Calculated properties

Crystal; Symmetry; System; experiment; Theory; Remark; Heat of formation [eV atom⁻¹]
W3Ag; Pm-3m, No. 221; -; -; BLYP; doubtful: it includes the strain energy of another functional's geometry; 0.61
herzenbergite (SnS); -; -; formation enthalpy = -100 kJ/mol (298 K); LDA; doubtful: it includes the strain energy of another functional's geometry; -0.53
Hf2SSe3; Pm, No. 6; 2D sheet, layer count 1; -; MACE-MPA-0+D3(BJ) (machine-learned potential); -; -1.35
CdSnO3; R32, No. 155; -; -; SevenNet-0 (machine-learned potential); -; -1.43
BiTaS4; Cm, No. 8; 2D sheet, layer count 1; -; PBE+D3(BJ); -; -0.53
CsNbWO6; Imma, No. 74; -; -; PBEsol; -; -2.49
In2Al5GaAs8; Imm2, No. 44; -; -; r2SCAN; -; -0.53
Sc2GaAlN4; Cm, No. 8; -; -; PBE; -; -1.16
In4GaSb5; Imm2, No. 44; -; -; PBEsol; -; -0.08
Zn4SO3; P-43m; -; -; MACE-MPA-0 (machine-learned potential); -; -1.32
TaWMo2Se8; -; 2D sheet; -; PET-OMat-S (machine-learned potential); -; -0.69
La3YN4; Pm-3m, No. 221; -; -; r2SCAN; -; -1.64